gaseous CrO3, name: chromium trioxide
functional: B2GP-PLYP-D3(BJ)//ωB97X-D3(BJ)
remark: not checked against measurements; the double hybrid and the other functionals disagree; spin-contaminated; this method's vertical and adiabatic electronic energies are in an impossible order, so at least one is poor
EA_v: 2.19 eV
VDE of the anion: 1.66 eV